DFT results

With r²SCAN+rVV10, we obtain for orthorhombic Ag2TiSe3 (No. 36) a calculated density of 5.70 g/cm^3, a signed distance to the hull of all other phases (positive above) of 109 meV per atom and an E_coh of 3.83 eV per atom.

With PBE, we obtain for tetragonal ordered MnCo2Sn0.5Si0.5 (No. 123) a calculated density of 8.32 g/cm^3, a signed distance to the hull of all other phases (positive above) of 17 meV per atom, an E_coh of 4.69 eV per atom and a density of states at the Fermi level of 0.34 per eV per atom.

Calculations on tetragonal Cs4Sc3F13 (No. 123) with r2SCAN yield a calculated density of 3.90 g/cm^3 and an E_coh of 5.08 eV per atom.

Calculations on double perovskite Ba2FeMoO6 with r²SCAN+U yield a calculated density of 6.44 g/cm^3 and a signed distance to the hull of all other phases (positive above) of -5 meV per atom.